Computed values

When the reaction O-H* + Mo(PhEt)2 → O-Mo(PhEt)(PhEt·H)* (Mo(PhEt)2 = bis(ethylbenzene)molybdenum) at a full inhibitor layer of bis(dimethylamino)dimethylsilane (bound by SiMe2(NMe2)2 + H* → SiC4H12N* + C2H7N; 1.8 per nm²), less one molecule per cell, on amorphous Al2O3 with 7.2×10¹⁴ OH/cm² (in-plane cell area 1.11 nm²) is calculated with rev-vdW-DF2//r²SCAN+rVV10 (remark: not checked against measurements; one patch of a glass that a learned potential made; the slab has a lower form), the reaction energy (from the separated reactants to the adsorbed products) is -0.14 eV.